Computed values

| compound | symmetry | theory | volume [Å³ per atom] |
|---|---|---|---|
| RaN2 | C2/c | PET-MAD-S 1.6 (machine-learned potential) | 20.5 |
| MgCrRh4Ga2 | P4/mmm, no. 123 | HISS | 13.6 |